DFT results

Formula, Symmetry, Functional, Result
Na2 P1 S1 Se2, No. 12, r2SCAN+rVV10, Vzz(P) -0.49 ×10²¹ V/m²; EFG asymmetry (P) 0.78; Vzz(Se) 47.7 ×10²¹ V/m²; EFG asymmetry (Se) 0.16; Vzz(S) 19.6 ×10²¹ V/m²; EFG asymmetry (S) 0.15
Cl9 K3 Mg1 Mn2, No. 164, r2SCAN+U+rVV10, Vzz(Mg) 0.012 ×10²¹ V/m²; EFG asymmetry (Mg) 0.00; size of the Mg NMR quadrupolar coupling CQ 0.057 MHz; highest ν_NQR(Mg) 0.017 MHz; Vzz(Mn) -0.011 ×10²¹ V/m²; EFG asymmetry (Mn) 0.00
Ge4 O7 Rb2, No. 164, DFT-r2SCAN, Vzz(Rb) 1.75 ×10²¹ V/m²; EFG asymmetry (Rb) 0.00; size of the Rb NMR quadrupolar coupling CQ 5.64 MHz; highest ν_NQR(Rb) 2.82 MHz
Fe1 Mn1 Te4, No. 10, r2SCAN+rVV10, Vzz(Mn) -0.43 ×10²¹ V/m²; EFG asymmetry (Mn) 0.77; size of the Mn NMR quadrupolar coupling CQ 3.45 MHz; highest ν_NQR(Mn) 0.948 MHz; Vzz(Fe) 12.6 ×10²¹ V/m²; EFG asymmetry (Fe) 0.15
Ga1 Mg1 S4 Sn1, No. 74, DFT-r2SCAN, Vzz(Mg) 0.43 ×10²¹ V/m²; EFG asymmetry (Mg) 0.01; size of the Mg NMR quadrupolar coupling CQ 2.06 MHz; highest ν_NQR(Mg) 0.617 MHz; Vzz(Ga) 3.17 ×10²¹ V/m²; EFG asymmetry (Ga) 0.71
Mg2RhPt, P4/mmm, DFT-r2SCAN, Vzz(Mg) -0.12 ×10²¹ V/m²; EFG asymmetry (Mg) 0.23; size of the Mg NMR quadrupolar coupling CQ 0.575 MHz; highest ν_NQR(Mg) 0.171 MHz; Vzz(Rh) -0.97 ×10²¹ V/m²; EFG asymmetry (Rh) 0.00
La(SeO3)F, P21/c, DFT-r2SCAN, Vzz(La) -7.29 ×10²¹ V/m²; EFG asymmetry (La) 0.70; size of the La NMR quadrupolar coupling CQ 36.3 MHz; highest ν_NQR(La) 7.38 MHz; Vzz(Se) -36.1 ×10²¹ V/m²; EFG asymmetry (Se) 0.17
Ce2 Cu1 Ge6, No. 38, DFT-r2SCAN, Vzz(Cu) -1.12 ×10²¹ V/m²; EFG asymmetry (Cu) 0.48; size of the Cu NMR quadrupolar coupling CQ 5.96 MHz; highest ν_NQR(Cu) 3.09 MHz
Al1 Cu1 Pt6, No. 123, DFT-r2SCAN, Vzz(Al) -0.24 ×10²¹ V/m²; EFG asymmetry (Al) 0.00; size of the Al NMR quadrupolar coupling CQ 0.866 MHz; highest ν_NQR(Al) 0.260 MHz
Cl1 H2 O2 Tb1, No. 11, DFT-r2SCAN, Vzz(Cl) -4.42 ×10²¹ V/m²; EFG asymmetry (Cl) 0.54; size of the Cl NMR quadrupolar coupling CQ 8.74 MHz; highest ν_NQR(Cl) 4.58 MHz
Ga3 Ti12 Zn1, No. 123, DFT-r2SCAN, Vzz(Zn) -0.16 ×10²¹ V/m²; EFG asymmetry (Zn) 0.00; size of the Zn NMR quadrupolar coupling CQ 0.476 MHz; highest ν_NQR(Zn) 0.143 MHz
Ir1 La2 Rh3 Si4, No. 115, DFT-r2SCAN, Vzz(La) -6.67 ×10²¹ V/m²; EFG asymmetry (La) 0.13; size of the La NMR quadrupolar coupling CQ 33.2 MHz; highest ν_NQR(La) 7.11 MHz